Simulation summary

A (101) slab of Ni-Ru compound NiRu (space group #123) (17.0 Å slab) was studied in DFT (PBE), where its average nearest-neighbor distance equals 2.544 Å, its film thickness measured between the outermost atomic centers equals 14.78 Å and its smallest interatomic separation equals 2.473 Å.
A (10-11) slab of Ni-Au compound Ni3Au2 (space group #166) (4.7 Å slab) was studied in DFT (PBEsol), where its average nearest-neighbor distance equals 2.437 Å, its film thickness measured between the outermost atomic centers equals 3.845 Å and its smallest interatomic separation equals 2.347 Å.
Within DFT (PBEsol), a (11-20)-oriented film of cesium potassium bromide (CsKBr2) (thickness ≈ 7 Å, Na substituted for the outermost Cs) is found to have an average nearest-neighbor distance of 3.026 Å, a height difference Δz between the highest and lowest atoms of 4.331 Å and a dNN between a substituted site and the rest of the film of 2.857 Å.
The (0001) surface of Au2Cu (space group P-3m1) (6.6 Å film) was studied in DFT (PBEsol), where its average nearest-neighbor distance equals 2.647 Å, its film thickness measured between the outermost atomic centers equals 4.170 Å and its smallest interatomic separation equals 2.647 Å.
A (11-20) slab of indium gallium sulfide (InGaS3) (space group #161) (12.7 Å slab) was studied in DFT (PBEsol), where its average nearest-neighbor distance equals 2.310 Å, its film thickness measured between the outermost atomic centers equals 13.11 Å and its smallest interatomic separation equals 2.233 Å.
Within DFT (PBE), HfTiGe2Si2(110) (space group #22) (6.5 Å slab) is found to have an average nearest-neighbor distance of 2.527 Å, a film thickness measured between the outermost atomic centers of 6.185 Å and a smallest interatomic separation of 2.443 Å.
Within DFT (PBEsol), a (11-20) slab of Fe-Co compound FeCo3 (space group #187) (3.7 Å slab) is found to have an average nearest-neighbor distance of 2.340 Å, a film thickness measured between the outermost atomic centers of 2.435 Å and a smallest interatomic separation of 2.294 Å.
A (010) slab of strontium chloride (SrCl2) (space group #58) (16.6 Å slab) was studied in DFT (PBEsol), where its average nearest-neighbor distance equals 2.842 Å, its film thickness measured between the outermost atomic centers equals 15.56 Å and its smallest interatomic separation equals 2.788 Å.